DFT results

| compound | case | theory | remark | Ga 2p binding energy relative to the average for gallium in the defect-free film [eV] |
|---|---|---|---|---|
| amorphous InGaZnO4 of low density (5.53 g/cm³) | Ga atom (neighbours O at 1.80, 1.80, 1.88 and 1.91 Å; nearest metal Zn at 2.97 Å; 2.62 Å from the defect) at an O vacancy (charge +2; the missing O was bonded to 2 In and 1 Ga; nearest metals In at 2.1 Å, In at 2.5 Å, Ga at 2.6 Å, Ga at 3.2 Å and Zn at 3.6 Å) | HSE06 ΔSCF on r2SCAN geometries | not checked against measurements; a learned potential made the glass; includes a lasting rearrangement of the glass; without the cell's charged background, about 0.2 eV higher per unit of positive charge | 0.11 |